Simulation summary

Al on Hf's site next to N on O's site in monoclinic HfO2 (P21/c) was studied in PBE0 (remark: Al_Hf–N_O(+4) has rearranged away from the named sites), where its binding energy for (Al_{Hf}–N_{O})⁴⁺ formed from Al_{Hf}⁰ + N_{O}⁴⁺ (energy cost of separating the pair) equals 3.24 eV. The Li_{Ga}-N_{O} associate in β-Ga2O3 (C2/m, No. 12) was studied in HSE06 (remark: Li_Ga–N_O(+5) has rearranged away from the named sites; the host may rearrange around Li_Ga–N_O(+5); Li_Ga–N_O(+5) may not be converged), where its binding energy for (Li_{Ga}–N_{O})⁵⁺ formed from Li_{Ga}⁺ + N_{O}⁴⁺ (energy cost of separating the pair) equals 3.85 eV. The W_{Hf}-V_{Zr} associate in ordered Hf0.5Zr0.5O2 (Pc, No. 7) (compositionally ordered alloy) was studied in PBE0 (remark: some electrons of W_Hf–v_Zr(-8) may be the host's own; W_Hf–v_Zr(-8) may not be converged; the host may rearrange around W_Hf–v_Zr(-8); some electrons of W_Hf(-4) may be the host's own; v_Zr can rearrange into a lower defect; a level of W_Hf–v_Zr may be missing), where its binding energy for (W_{Hf}–V_{Zr})⁸⁻ formed from W_{Hf}⁴⁻ + V_{Zr}⁴⁻ (energy cost of separating the pair) equals -1.40 eV. Within HSE06, the N_{O}-Nb_{Zr} associate in baddeleyite (ZrO2) (remark: N_O–Nb_Zr(+6) may not be converged) is found to have a binding energy for (N_{O}–Nb_{Zr})⁶⁺ formed from N_{O}⁵⁺ + Nb_{Zr}⁺ (energy cost of separating the pair) of -0.37 eV. Within r2SCAN, S on O's site next to interstitial O in alpha-quartz SiO2 (P3221) is found to have a binding energy for (S_{O}–O_{i})⁺ formed from S_{O}⁺ + O_{i}⁰ (energy cost of separating the pair) of 3.48 eV, a binding energy for (S_{O}–O_{i})⁰ formed from S_{O}⁰ + O_{i}⁰ (energy cost of separating the pair) of 2.71 eV and a binding energy for (S_{O}–O_{i})²⁻ formed from S_{O}⁰ + O_{i}²⁻ (energy cost of separating the pair) of 1.00 eV. Within r2SCAN, the C_{O}-Cu_{i} associate in sapphire (Al2O3) (remark: C_O–Cu_i(+7) may not be converged; the host may rearrange around C_O–Cu_i(+7); C_O(+4) may not be converged; a level of C_O–Cu_i may be missing) is found to have a binding energy for (C_{O}–Cu_{i})⁷⁺ formed from C_{O}⁴⁺ + Cu_{i}³⁺ (energy cost of separating the pair) of -2.40 eV. The Al_{Si}-B_{Si} associate in 4H-SiC was studied in HSE06, where its binding energy for (Al_{Si}–B_{Si})⁰ formed from Al_{Si}⁰ + B_{Si}⁰ (energy cost of separating the pair) equals 0.43 eV, its binding energy for (Al_{Si}–B_{Si})⁻ formed from Al_{Si}⁻ + B_{Si}⁰ (energy cost of separating the pair) equals 0.21 eV and its binding energy for (Al_{Si}–B_{Si})²⁻ formed from Al_{Si}⁻ + B_{Si}⁻ (energy cost of separating the pair) equals -0.48 eV. The C_{N}-Si_{Ga} associate in gallium nitride (GaN) was studied in r2SCAN, where its binding energy for (C_{N}–Si_{Ga})⁺ formed from C_{N}⁰ + Si_{Ga}⁺ (energy cost of separating the pair) equals 0.21 eV and its binding energy for (C_{N}–Si_{Ga})⁰ formed from C_{N}⁻ + Si_{Ga}⁺ (energy cost of separating the pair) equals 0.74 eV.